The (110) surface of Ti2TaGe (P4/mmm) (4.7 Å film) was studied in r²SCAN, where its WF equals 4.56 eV. Within r²SCAN, the (10-11) surface of Ir4Ni (R-3m) (9.3 Å film) is found to have a WF of 5.21 eV. Within rev-vdW-DF2, Hf4ZnGa(101) (P4/mcc) (thickness t = 6.1 Å) is found to have a WF of 3.94 eV. Within r²SCAN, Pd4Au5(010) (Immm) (thickness t = 8.5 Å) is found to have a WF of 4.87 eV. The (101) surface of Ta3Mo4 (I4/mmm) (9.5 Å film) was studied in r²SCAN, where its WF equals 3.67 eV. The (001) surface of Sc2NO (C2/c) (6.7 Å film) was studied in r²SCAN, where its WF equals 1.82 eV. A (110) slab of HfTiMoNi (thickness ~9 Å, Fe replacing the outermost Ni atoms) was studied in r²SCAN (remark: doubtful), where its WF equals 4.56 eV. Within HSE06, the (10-11) surface of PdAu2 (R-3m) (6.1 Å film) is found to have a WF of 4.96 eV. Within HSE06, a (100) slab of YScGa (roughly 8 angstroms thick, using the ordered phase's crystallographic axes, outermost gallium atoms replaced by cadmium) is found to have a WF of 3.63 eV. Within PBEsol, Y2PtIn(110) (P4/mmm) (thickness t = 12.5 Å) is found to have a WF of 3.45 eV. Zr2Co2Sn(110) (Cmmm) (thickness t = 3.7 Å) was studied in HSE06, where its WF equals 3.39 eV. Within N12, Sc2IrPt(110) (P4/mmm) (thickness t = 6.8 Å) is found to have a WF of 3.64 eV. perovskite YVO3(100) (Pnma) (thickness t = 5.6 Å) was studied in PBEsol, where its WF equals 3.23 eV. ordered Ga0.2Al0.8Sb(100) (I-4m2) (thickness t = 6.5 Å) was studied in PBEsol (remark: doubtful), where its WF equals 4.86 eV. Within LDA, Rb2TcBr2I4(001) (C2/m) (thickness t = 18.9 Å) (remark: doubtful: a label or description may not fit the structure that was computed) is found to have a WF of 5.37 eV. Within HSE06, the (100) surface of Sr2Pt2Al3 (C2/m) (9.7 Å film) is found to have a WF of 3.01 eV. Within HSE06, MnPd4Al5(110) (P4/mmm) (thickness t = 4.3 Å) is found to have a WF of 4.69 eV. Ca2Cu2Ga(010) (C2/c) (thickness t = 11.1 Å) was studied in PBEsol, where its WF equals 3.15 eV. The (10-10) surface of Ni2Si (P-62m) (16.6 Å film) was studied in HSE06, where its WF equals 4.93 eV. Experimentally, Ni2Si (Pnma) has a work function of 4.94 eV. Within HSE06, Au2AgCuIn(11-20) (R3m) (thickness t = 7.4 Å) is found to have a WF of 4.21 eV. Within r²SCAN, the (100) surface of MgNi2Si2 (I4/mmm) (5.7 Å film) is found to have a WF of 4.50 eV. Within LDA, NiCu2(10-11) (P-3m1) (thickness t = 10.2 Å) is found to have a WF of 5.34 eV. The (100) surface of Sc2Au2Zn3 (C2/m) (4.4 Å film) was studied in mBEEF, where its WF equals 3.78 eV. Within LDA, BaCuSn(110) (C2/m) (thickness t = 16.6 Å) is found to have a WF of 2.84 eV.